Computed values

1. MgBeSn2As4 in #82, (100) surface, 8.7-Å-thick slab: DFT-r2SCAN specific surface energy 0.9 J m⁻²
2. TaNbCrRu in #99, (110) surface, 4.4-Å-thick slab: DFT-r2SCAN workfunction 4.5 eV
3. IrSnTe4 in #12, (010) surface, 8.2-Å-thick slab: DFT-PBEsol workfunction 4.7 eV
4. MgCu2P2O8 in #1, As replacing P (AsP) (site 2 of 2), site fraction 1/8: DFT-r2SCAN calculated widest band gap in the vicinity of the Fermi level 2.522 eV, calculated highest occupied to lowest unoccupied eigenvalue gap 1.155 eV
5. Mg4HgPbSe4Te2 in Cm: DFT-r2SCAN (remark: doubtful: two programs disagree under PBEsol) hole eff. mass (directional harmonic avg.) 1.028 mₑ
6. Co3Cu2 in #166: MACE-MPA-0 (machine-learned potential) lowest zone-centre optic mode frequency (negative when imaginary) 77.96 cm^-1
7. Ti2InN in R3m, (11-20) surface, 6.1 Å film: DFT-r2SCAN average nearest-neighbour interatomic distance 2.209 angstrom, film thickness (nucleus to nucleus) 4.633 angstrom, minimum nearest-neighbour distance 1.912 angstrom
8. VCo3Ni2 in #12: MS1 (remark: doubtful: it includes the strain energy of another functional's geometry) formation energy -0.2 eV/atom
9. CsMgTlF4 in I4mm, neutral Tl-on-Cs antisite, 35-atom cell, from the pure elements: MS2 (remark: doubtful: it includes the strain energy of another functional's geometry) formation energy 2.3 eV
10. Co3CuS8 in #148, Se replacing S (SeS) (next to 3 Co and 1 S), site fraction 1/16: DFT-HSE06 electronic density of states near the Fermi level (within about 0.4 eV) 0.324 states/eV per atom
11. BaCoO3 in #63, (100) surface, 5.7-Å-thick slab: DFT-r2SCAN CBM depth below vacuum 3.1 eV
12. Cd2ZnS3 in #8: HSE12 calculated Eg 2.7 eV
13. Cr2Co in #139: MEAM (force field) (remark: doubtful: it relaxed to a cell whose proportions differ from the given one's by over 8%) elastic constant C44 49.17 GPa, isotropic Poisson ratio (VRH) 0.386, isotropic aggregate VP 5.495 km s⁻¹, transverse elastic wave velocity in the polycrystal 2.372 km s⁻¹, Debye temperature from elastic constants 351.9 K
14. Y3Rh2NiIn3 in #189, (10-10) surface, 19.3-Å-thick slab: DFT-PBEsol specific surface energy 1.5 J m⁻²
15. NaAlPO4F in C2/c, As substituting for P, 1 in 4: DFT-r2SCAN substitutional energy 4.0 eV
16. ScZr4In in #12, Hf replacing Sc (HfSc), site fraction 1/6: BEEF-vdW (remark: doubtful: it includes the strain energy of another functional's geometry) substitutional energy 0.3 eV